DFT results

Q: What does GGA-PBE give for TiZrGe$_2$ (space group Amm2, #38) (+0.75% strain applied along the [100] axis)?
A: The density of states within about 0.2 eV of the Fermi energy is 0.471 states/eV per atom, the E(ε) − E(0) is 0.306 meV atom⁻¹ and the uniaxial stress (+ tensile, − compressive) is 0.743 GPa.

Task: estimate the rev-vdW-DF2 result for SnNbSe$_2$Te$_2$ (space group P2/m, #10) (ε$_{biax}$ = -1.5% in the (001) plane).
Answer: density of states within about 0.2 eV of the Fermi energy 0.468 states/eV per atom, E(ε) − E(0) 2.772 meV atom⁻¹ and average in-plane stress (tensile positive) -1.081 GPa

Task: estimate the GGA-PBEsol result for AlCuNi (space group I4mm, #107).
Answer: density of states within about 0.2 eV of the Fermi energy 0.447 states/eV per atom and avg. Fermi velocity v$_F$ 6.520 10⁵ m/s

Task: estimate the revPBE result for VMnAs$_2$Br$_2$ (space group Pm, #6) (remark: doubtful).
Answer: density of states within about 0.2 eV of the Fermi energy 0.353 states/eV per atom and spin polarization near the Fermi level 26.19 %

Q: What does DFT-LDA give for NbTiGe$_2$Si$_2$ (space group C2, #5)?
A: The density of states within about 0.2 eV of the Fermi energy is 0.284 states/eV per atom.

Q: What does DFT-LDA give for TiTaO$_4$ (space group Cmmm, #65) (in the TaNbO$_4$ lattice)?
A: The density of states within about 0.2 eV of the Fermi energy is 0.496 states/eV per atom.

Task: estimate the RPBE result for SrPtZn (space group Ima2) (+1.6% biaxial strain in the (001) plane).
Answer: density of states within about 0.2 eV of the Fermi energy 0.415 states/eV per atom

Task: estimate the GGA-PBE result for CaSrPI (space group P4/mmm, #123).
Answer: density of states within about 0.2 eV of the Fermi energy 0.132 states/eV per atom